DFT results

With r2SCAN+rVV10, we obtain for Ta2MoSe6 (space group C2/m, monoclinic) a calculated band gap with SOC of 0.00 eV.

Calculations on a randomly substituted solid solution of Ca2Ga0.5Al1.5O5 (space group Ima2, orthorhombic) with DFT-HSE06 yield a calculated band gap with SOC of 4.97 eV and a calculated bandgap bowing coefficient b of 0.08 eV.